Crystal, System, Method, Remark, log_10 k(300 °C) for barrier crossing by the adsorbed reactant (k in s⁻¹), log_10 k(400 °C) for barrier crossing by the adsorbed reactant (k in s⁻¹)
OH-terminated α-cristobalite SiO₂(101) with 4.9 OH nm⁻² as single silanols, "reaction O-AlEt2* + N2O → O-AlEt(OEt)* + N2 (oxidant's insertion; following O-H* + AlEt3 → O-AlEt2* + C2H6; the grafted Al is bonded to one O and one OH of the surface), calculated in a cell of 1.63 square nanometers", transition-state theory on r²SCAN+rVV10, not checked against measurements, -0.3, 1.6